Calculated properties

Q: What does HSE06 give for a (0 0 1)-oriented InRbPo surface in Cmcm (8.3 Å slab) (remark: doubtful: it includes the strain energy of another functional's geometry)?
A: The surface formation energy is 0.3 J/m^2.

Task: estimate the LDA result for ZnCd4STeSe3 in C2 (remark: doubtful: it includes the strain energy of another functional's geometry).
Answer: mixing energy relative to Cd4ZnSTe4 and Cd4ZnSSe4 in the Imm2 structure 4.676 meV/atom

Task: estimate the PET-OMat-S (machine-learned potential) result for La2RuCo3 in P63/mmc.
Answer: E_form 0.0 eV/atom

Task: estimate the r²SCAN result for an aluminum-on-iron substitution (AlFe) in FeB4O7 in Cmcm (substitution level 1/4) (remark: doubtful: the run may have ended in a false, metastable or unconverged electronic or spin state).
Answer: energy of substitution -1.5 eV

Task: estimate the HSE06 result for neutral hafnium on the scandium site (HfSc) (site 2 of 4) in HfSc6MgO12 in C2 (40-atom simulation cell).
Answer: average outward movement of the atoms coordinating the defect site 0.032 Å and maximum host-atom displacement 0.167 Å

Q: What does r²SCAN give for a (1 1 0)-oriented InAuMg surface in F-43m (11.4 Å slab) (remark: doubtful)?
A: The density of electronic states g(E) within roughly 0.2 eV on either side of the Fermi level is 0.434 states/eV per atom.

Task: estimate the r2SCAN0 result for Pb2NaRbSbAs in Cm.
Answer: mixing energy relative to RbNaPb2As2 and RbNaPb2Sb2 in the P3m1 structure 9.242 meV/atom

Task: estimate the r²SCAN result for CuNb6AsP in P-6 (remark: doubtful: the cell and its end members may not have kept one structure).
Answer: mixing energy relative to Nb6CuP2 and Nb6CuAs2 in the P-62m structure -24.45 meV/atom